Calculated properties

Compound & System & Theory & Remark & Result \\
\hline
SnSSe-on-GaSe bilayer, AbbA CaB stacked, with the SnSSe layer ordered S-Sn-Se upward & sites lettered from the bottom, anions in capitals, strained to a common lattice & r²SCAN+rVV10 & not checked against measurements & energy relative to AbbA BcA stacking 6.95 meV per unit cell; interlayer spacing between the facing atomic planes 3.176 Å; electrostatic potential step (vacuum above minus below) 264.6 mV; interlayer shear mode of rigid layers 14.3 cm-1; interlayer breathing mode of rigid layers 26.0 cm-1; electron transfer from the lower layer to the upper 1.25 ×10¹² cm⁻² \\
1L MgCl$_2$ on 1L GaS with parallel alignment and AbbA-CaB stacking order & sites lettered from the bottom, anions in capitals, strained to a common lattice & LDA & not checked against measurements & energy relative to AbbA BcA stacking 0.79 meV per unit cell; interlayer spacing between the facing atomic planes 3.027 Å; electrostatic potential step (vacuum above minus below) 119.3 mV; interlayer shear mode of rigid layers 18.3 cm-1; interlayer breathing mode of rigid layers 35.9 cm-1 \\